DFT results

rev-vdW-DF2 predicts that AlCl₂(ads) on Mo(111) has a net atoms-in-molecules (AIM) charge of the adsorbate of -0.32 e, a ΔΦ upon adsorption (1 adsorbate per 1.2 nm²) of 0.31 eV and a highest harmonic wavenumber of the adsorbate of 337 cm-1.
rev-vdW-DF2 predicts that AlH2 adsorbed on Al/Co-terminated CoAl(110) has a net atoms-in-molecules (AIM) charge of the adsorbate of 0.64 e, a ΔΦ upon adsorption (1 adsorbate per 0.91 nm²) of -0.01 eV and a highest harmonic wavenumber of the adsorbate of 1881 cm-1.